Simulation summary

Calculations on the Σ51 (117)[1-10] symmetric tilt grain boundary in fcc Cu with r2SCAN (remark: not checked against measurements; the cut leaves faces that lie above the crystal's plain ones) yield a work of separation of the interface of 3.04 J/m². Calculations on a surface O atom (bonded to H and 2 Hf; 0.3 Å below the adsorbate-free surface's top heavy atom) beside intact adsorbed SF6 on OH-terminated m-HfO2(-111) (terminal OH: 2.3 nm⁻², bridging OH: 2.3 nm⁻²) (adsorbate coverage of 0.76 per nm²) with r²SCAN on r²SCAN+rVV10 geometries yield a ground-state QTAIM charge of O of -1.34 e and a Bader charge on O in the core-hole state, including the charge of the hole of -0.83 e. Calculations on the ligand transfer F* + SiCl(CH3)3 → Cl* + SiF(CH3)3, which hands Cl to a top Zr atom (originally bonded to 6 F) on ZrF4 (β polymorph), (100) surface (cell area 1.54 nm²) with rev-vdW-DF2//r²SCAN+rVV10 (remark: r2SCAN+rVV10 missed its lab check on barriers; a lower path may exist) yield an E(TS) − E(adsorbed state) of 0.94 eV, an energy of the TS referenced to the separated reactants of 0.12 eV, a reverse activation energy from the adsorbed products of 0.85 eV and a max_(i<j) (E_j − E_i) along the reaction path, including desorption of 0.94 eV. Calculations on the band of the N-H stretch of NH bonded to two Si (the lower in wavenumber of 2 such; one mode per cell) at the reacting site after the step N-H* + Hf(OMe)4 → N-Hf(OMe)3* + MeOH on β-Si3N4(0001) with 6.0 NH2/nm² and 6.0 NH/nm² (simulation cell of 1.5 nm²) with r²SCAN+rVV10 (remark: the product may have lower forms) yield a d_avg of the bonds involved in the stretching mode of 1.016 Å and a longitudinal interatomic force constant (Cartesian IFC) of the bond of 40.1 eV/Å².